[HSE06] AgAl3As2Te2 (No. 115): hole Fermi surface complexity factor (HSE06) = 2.1, HSE06 hole effective mass along the lightest direction = 0.46 m_0, largest principal hole effective mass (HSE06) = 2.91 m_0, smallest HSE06-calculated vertical energy distance from the hole band to the next band near the VB edge = 0.14 eV, assured hole Fermi surface complexity factor (HSE06) = 0.9, assured hole density-of-states effective mass (HSE06) = 0.54 m_0